Computed values

Formula; Space group; System; Functional; Remark; Result
Co3MoW2; Pmm2, No. 25; +2.4% (010) biaxial strain; HISS; doubtful; strain energy per atom 12.36 meV atom⁻¹
B5P2Bi2Sb; R3m, No. 160; -3.6% (11-20) biaxial strain; PET-OMat-S (machine-learned potential); -; "strain energy per atom 34.83 meV atom⁻¹; average of the two in-plane principal stresses (tension taken as positive) -9.687 GPa"
delafossite AlAgO2; R-3m, No. 166; -0.75% uniaxial deformation along [11-20]; SevenNet-l3i5 (machine-learned potential); -; "strain energy per atom 0.494 meV atom⁻¹; longitudinal stress in uniaxial tension (+) or compression (−) -1.865 GPa"
MoRu12; Im-3; +1.5% biaxial strain in the (001) plane, other dimensions held; PET-OMat-S (machine-learned potential); -; "strain energy per atom 12.34 meV atom⁻¹; average of the two in-plane principal stresses (tension taken as positive) 8.715 GPa"
Be3Zn4S5Se2; R3m; +6.75% shear strain between [1-100] and [0001]; PET-MAD-S 1.6+D3(BJ) (machine-learned potential); -; "strain energy per atom 9.166 meV atom⁻¹; tangential stress 2.401 GPa"
ordered Cd0.5Zn0.5GeAs2; I-4, No. 82; uniaxial ε_[001] = +1.6%, ε⊥ = 0; optPBE-vdW; -; "strain energy per atom 1.470 meV atom⁻¹; longitudinal stress in uniaxial tension (+) or compression (−) 1.194 GPa"
ordered In0.25Al0.5Ga0.25Sb0.75As0.25; Pm, No. 6; +1% (001) biaxial strain; GGA-PBEsol; -; "strain energy per atom 1.779 meV atom⁻¹; average of the two in-plane principal stresses (tension taken as positive) 1.003 GPa"
InCuSrS3; Cmcm, No. 63; -1% uniaxial deformation along [001]; GGA-PBEsol; -; "strain energy per atom 0.493 meV atom⁻¹; longitudinal stress in uniaxial tension (+) or compression (−) -0.708 GPa"
Ni2CoNb3Si3; P3m1, No. 156; +0.5% (0001) biaxial strain; PET-OMat-S (machine-learned potential); -; "strain energy per atom 0.366 meV atom⁻¹; average of the two in-plane principal stresses (tension taken as positive) 0.754 GPa"
AlPt2Pd2; I4/mmm, No. 139; +3% uniaxial deformation along [100]; r²SCAN; doubtful; strain energy per atom 4.502 meV atom⁻¹
orthorhombic-I HfO2; Pbca, No. 61; -1% uniaxial deformation along [100]; r²SCAN; -; "strain energy per atom 1.317 meV atom⁻¹; longitudinal stress in uniaxial tension (+) or compression (−) -3.560 GPa"
In2Ga2Co3; R-3m, No. 166; +1.5% (10-10) biaxial strain; PET-OMat-S (machine-learned potential); -; "strain energy per atom 3.929 meV atom⁻¹; average of the two in-plane principal stresses (tension taken as positive) 2.711 GPa"
tetragonal CdCu2GeSe4; -; +1.2% uniaxial deformation along [110]; MACE-MPA-0 (machine-learned potential); -; "strain energy per atom 0.638 meV atom⁻¹; longitudinal stress in uniaxial tension (+) or compression (−) 0.711 GPa"
Zr3Se5Te; R3, No. 146; -1.5% (0001) biaxial strain; r2SCAN+D3(BJ); -; "strain energy per atom 5.062 meV atom⁻¹; average of the two in-plane principal stresses (tension taken as positive) -2.019 GPa"
ReMo2S4Se2; Cm, No. 8; +0.75% (001) biaxial strain; r2SCAN+D3(BJ); -; "strain energy per atom 0.262 meV atom⁻¹; average of the two in-plane principal stresses (tension taken as positive) 0.499 GPa"
CoCr3; Pm-3n, No. 223; +0.8% uniaxial deformation along [001]; PET-OMat-S (machine-learned potential); -; "strain energy per atom 0.765 meV atom⁻¹; longitudinal stress in uniaxial tension (+) or compression (−) 2.726 GPa"